First-principles data

According to DFT (PBEsol), Ti3Ta3C4Si2 (P3m1) has a DOS within ~0.4 eV of E_F of 0.368 states/eV per atom.
At the DFT-LDA level, In3B3N4P2 (P3m1) shows a DOS within ~0.4 eV of E_F of 0.286 states/eV per atom.
According to SCAN, BiPd (Cmc21) has a DOS within ~0.4 eV of E_F of 0.452 states/eV per atom.
At the r2SCAN meta-GGA level, klockmannite CuSe (P6_3/mmc) (-0.75% biaxial strain in the (0001) plane) shows a DOS within ~0.4 eV of E_F of 0.312 states/eV per atom, an E_strained − E_unstrained of 1.587 meV atom⁻¹ and an average in-plane stress (σ_xx + σ_yy)/2 (tensile > 0) of -1.524 GPa.
According to DFT (PBEsol), WGeSi (Cm) (-1.5% uniaxial strain along [010]) has a DOS within ~0.4 eV of E_F of 0.204 states/eV per atom, an E_strained − E_unstrained of 3.512 meV atom⁻¹ and a σ (uniaxial, tension positive) of -5.192 GPa.
According to DFT (PBE), TaW2HfS8 (P-6m2) has a DOS within ~0.4 eV of E_F of 0.267 states/eV per atom.
According to DFT (PBE), RuCuAl4 (P2_1/m) (-3% uniaxial strain along [001]) has a DOS within ~0.4 eV of E_F of 0.404 states/eV per atom.
According to DFT (PBE), FeNi5O6 (C2/m) (-1% biaxial strain in the (001) plane) (remark: not the ground state; doubtful) has a DOS within ~0.4 eV of E_F of 0.593 states/eV per atom, a spin polarisation near the Fermi level of -44.62 % and an E_strained − E_unstrained of 1.350 meV atom⁻¹.
According to rev-vdW-DF2, Sn4S3Se4Te (P3m1) (+3% uniaxial strain along [0001]) has a DOS within ~0.4 eV of E_F of 0.193 states/eV per atom, an E_strained − E_unstrained of 1.612 meV atom⁻¹ and a σ (uniaxial, tension positive) of 0.655 GPa.
At the DFT (PBEsol) level, Mg2CdAsP (Pmm2) (-2.4% uniaxial strain along [010]) (remark: doubtful: the average over energy may be far from the value at the Fermi level itself, and can even change the other way) shows a DOS within ~0.4 eV of E_F of 0.143 states/eV per atom.
At the DFT-LDA level, Ni3ZnO4 (Pm-3n) shows a DOS within ~0.4 eV of E_F of 0.392 states/eV per atom.
According to DFT (PBE), Co4Al3Fe (P4/mmm) (P4/mmm order with 50% unlike pairs) has a DOS within ~0.4 eV of E_F of 0.450 states/eV per atom, a spin polarisation near the Fermi level of 23.36 %, a largest atomic spin magnetic moment of 2.737 μ_B and a total energy with respect to the Im-3m-ordered phase of -1.130 meV atom⁻¹.
According to DFT (PBE), Fe4AsP (P4mm) has a DOS within ~0.4 eV of E_F of 1.008 states/eV per atom and a largest atomic spin magnetic moment of 2.174 μ_B.
At the r2SCAN+D3(BJ) level, NbW3S8 (Imm2) (-3% biaxial strain in the (010) plane) shows a DOS within ~0.4 eV of E_F of 0.262 states/eV per atom, an E_strained − E_unstrained of 32.52 meV atom⁻¹ and an average in-plane stress (σ_xx + σ_yy)/2 (tensile > 0) of -9.871 GPa.
According to optB88-vdW, CdTe5 (Pmna) has a DOS within ~0.4 eV of E_F of 0.509 states/eV per atom.
According to DFT (PBEsol), IrAgCuAl9 (P4mm) has a DOS within ~0.4 eV of E_F of 0.344 states/eV per atom.
According to DFT (PBE), PdAu (Imma) (remark: doubtful) has a DOS within ~0.4 eV of E_F of 0.677 states/eV per atom.
At the DFT (PBE) level, Chevrel-phase LiMo6Se8 (R-3) (-4.5% biaxial strain in the (0001) plane) shows a DOS within ~0.4 eV of E_F of 0.495 states/eV per atom.
According to r2SCAN meta-GGA, Ir2CoAl3 (C2/m) (+2.4% uniaxial strain along [010]) (remark: doubtful) has a DOS within ~0.4 eV of E_F of 0.271 states/eV per atom and a spin polarisation near the Fermi level of 43.52 %.
According to PBE+D4, Sb4Ga4P5As3 (Cm) has a DOS within ~0.4 eV of E_F of 0.184 states/eV per atom.
According to DFT (PBE), Ta2Mo4CN5 (P3m1) (+1% biaxial strain in the (0001) plane) has a DOS within ~0.4 eV of E_F of 0.404 states/eV per atom, an E_strained − E_unstrained of 3.993 meV atom⁻¹ and an average in-plane stress (σ_xx + σ_yy)/2 (tensile > 0) of 6.288 GPa.
At the DFT-LDA level, Zr4AlN3 (P6_3/mmc) (at 5 GPa) shows a DOS within ~0.4 eV of E_F of 0.248 states/eV per atom.
At the DFT-LDA level, MnFe2Pd4Pt5 (Pmm2) shows a DOS within ~0.4 eV of E_F of 0.961 states/eV per atom, a spin polarisation near the Fermi level of -23.64 % and a largest atomic spin magnetic moment of 3.607 μ_B.
At the DFT-LDA level, VCo2NiSi2 (Pmc2_1) shows a DOS within ~0.4 eV of E_F of 0.964 states/eV per atom, a spin polarisation near the Fermi level of 14.02 % and a largest atomic spin magnetic moment of 0.962 μ_B.